| crystal | space group | functional | result |
|---|---|---|---|
| cubic BaCa₃Mg | #221 | r2SCAN | DOS at EF 0.98 per eV per atom |
| Cs2CeSnSe4 | P2/m | r2SCAN+rVV10 | mean Cs Bader volume 38.3 Å^3; mean Ce Bader volume 20.2 Å^3; mean Sn Bader volume 24.1 Å^3; mean Se Bader volume 37.0 Å^3 |
| Pd3B | Pnma | r2SCAN | unscreened Drude ħω_p 4.53 eV; smallest principal value of unscreened ħω_p 3.67 eV; localised surface plasmon Q factor (−ε1/ε2) for 633 nm light 0.41; αs (opaque sample) 36 %; light transmittance τv of a 10 nm layer 26 %; bandwidth of hyperbolic dispersion 0.00 eV |
| NiZnBi | P21/m | r2SCAN | small-sphere absorption in water over the 400–700 nm range 14 μm²/μm³; small-sphere absorption in water over the 700–1350 nm range 3.8 μm²/μm³ |
| tetragonal SrZn₄Si₃ | #123 | r2SCAN | small-sphere absorption in water over the 400–700 nm range 9.2 μm²/μm³; small-sphere absorption in water over the 700–1350 nm range 4.7 μm²/μm³ |
| tetragonal CaPd₁₄Bi | #123 | r2SCAN | per-atom electron population of the occupied Pd(4d) states 9.4; centroid of the occupied Pd 4d PDOS (EF = 0) -2.41 eV; per-atom electron population of the occupied Bi(6s) states 1.7; centroid of the occupied Bi 6s PDOS (EF = 0) -11.57 eV; per-atom electron population of the occupied Bi(6p) states 3.0; centroid of the occupied Bi 6p PDOS (EF = 0) -4.53 eV |
| rhombohedral Mg₄RhPd₂Au | #166 | r2SCAN | mean Mg Bader volume 5.4 Å^3; mean Rh Bader volume 26.8 Å^3; mean Pd Bader volume 24.7 Å^3; mean Au Bader volume 28.5 Å^3 |
| Sr3Al4O9 | P-1 | r2SCAN + SOC | valence-band spin-splitting energy 0.00 meV; spin-splitting coefficient αVB 0.00 eV Å; SOC-induced conduction-band spin splitting 0.00 meV; conduction-band spin-splitting coefficient α 0.00 eV Å |
| monoclinic Li₃PmSc₂S₆ | #12 | r2SCAN | CBM effective mass 0.61 m_0 |
| tetragonal CuFe₂O₄ | #91 | r2SCAN+U | EFG tensor eigenvalue Vzz for Cu -21.0 ×10²¹ V/m²; asymmetry parameter of the electric field gradient at Cu 0.03; magnitude of the Cu quadrupole coupling constant 112 MHz; highest zero-field quadrupole resonance frequency of the Cu nuclei 55.9 MHz |
| orthorhombic Y₆RuPd₅ | #65 | r2SCAN | dNN(Y–Ru) 2.96 Å; dNN(Y–Pd) 2.99 Å |
| SrPbGeO5 | C2/c | r2SCAN shifted to the HSE06 gap | index of refraction at 589 nm approximately perpendicular to the bc-plane 1.98; index of refraction along b at a wavelength of 589 nm 2.02; refractive index (589 nm, 5° from c) 2.04 |
| triclinic Ag₄InF₇ | #2 | HSE06 | computed energy gap 1.9 eV |
| triclinic Ba₂V₃HP₆O₂₂ | #2 | r2SCAN+U | C11 139 GPa; C12 48.0 GPa; C13 52.3 GPa; C22 117 GPa; C23 58.7 GPa; C33 167 GPa |
| ZrFeNiSi2 | I-4m2 | r2SCAN | DOS at EF 0.45 per eV per atom |
| monoclinic Cu₃GeSe₂S₂ | #5 | r2SCAN | interband imaginary permittivity ε″ at 3 eV 4.1; interband imaginary permittivity ε″ at 5 eV 6.7 |
| orthorhombic BiAs₃ | #25 | r2SCAN+rVV10 | interband imaginary permittivity ε″ at 0.5 eV 79; interband imaginary permittivity ε″ at 0.75 eV 63; interband imaginary permittivity ε″ at 1 eV 49; interband imaginary permittivity ε″ at 1.25 eV 44; interband imaginary permittivity ε″ at 1.5 eV 35; interband imaginary permittivity ε″ at 2 eV 29 |
| monoclinic Ag₂Au₃Zn₄ | #12 | r2SCAN | interband imaginary permittivity ε″ at 3 eV 8.8; interband imaginary permittivity ε″ at 5 eV 3.6 |
| Rb2Ag(SCN)3 | P21/c | r2SCAN | mean Rb Bader volume 28.9 Å^3; mean Ag Bader volume 23.4 Å^3; mean C Bader volume 11.7 Å^3; mean N Bader volume 22.6 Å^3; mean S Bader volume 30.2 Å^3 |
| monoclinic Cs₂ReO₂S₂ | #15 | r2SCAN+rVV10 | dNN(Re–O) 1.75 Å; dNN(Re–S) 2.22 Å; dNN(Cs–O) 2.95 Å |
| orthorhombic Cu₃NbTe₂Se₂ | #35 | r2SCAN+rVV10 shifted to the HSE06 gap | computed absorption onset relative to the band gap 0.75 eV; photon energy hν at the 10 per micron onset of direct absorption 2.54 eV; direct optical absorption coefficient α at λ = 589 nm 0.00 per μm; theoretical maximum power conversion efficiency of a 0.5 μm thick solar cell from direct absorption 10.8 % |
| tetragonal Zr₅Co₂Rh | #140 | r2SCAN | shortest Co–Co distance 2.45 Å; dNN(Zr–Co) 2.60 Å; dNN(Zr–Rh) 2.84 Å |
| tetragonal SmPd₂As₂ | #139 | r2SCAN | orbital-resolved DOS at EF for Sm 5d (eV⁻¹ per Sm atom) 0.34; orbital-resolved DOS at EF for Pd 4d (eV⁻¹ per Pd atom) 0.20; orbital-resolved DOS at EF for As 4s (eV⁻¹ per As atom) 0.035; orbital-resolved DOS at EF for As 4p (eV⁻¹ per As atom) 0.23 |
| tetragonal Mg₄Rh₅Ga | #123 | r2SCAN | resistivity × MFP, worst axis 15.0 ×10⁻¹⁶ Ω m² |
| orthorhombic NaAgFeCl₄ | #24 | r2SCAN+U | electron density-of-states effective mass 24 m_0; effective density of states for electrons at room temperature 2.9e+21 per cm³; gap to the next-higher conduction band in the same spin channel 0.00 eV; mh 4.7 m_0; hole DOS mass mdh 4.1 m_0; effective density of states in the valence band at room temperature 2.1e+20 per cm³ |
| monoclinic KCuCoCl₅ | #15 | r2SCAN+U+rVV10 | formation enthalpy -1.2 eV atom⁻¹ |
| triclinic C₁₆H₁₄Cl₂N₂ | #2 | r2SCAN+rVV10 | mean atomic volume 10 Å^3/atom |
| orthorhombic HfZr₂NiIr₂Al₃ | #38 | r2SCAN | formation enthalpy -0.9 eV atom⁻¹ |
| Sc3Ge2 | R-3 | r2SCAN | small-sphere absorption in water over the 400–700 nm range 17 μm²/μm³; small-sphere absorption in water over the 700–1350 nm range 5.1 μm²/μm³ |
| orthorhombic Pt₂In₂Ga | #71 | r2SCAN | mean atomic volume 19 Å^3/atom |
| monoclinic Zr₄Rh₅Ir | #12 | r2SCAN | resistivity × MFP, worst axis 29.0 ×10⁻¹⁶ Ω m² |
| PtSO4 | P42/m | HSE06 | computed energy gap 4.1 eV |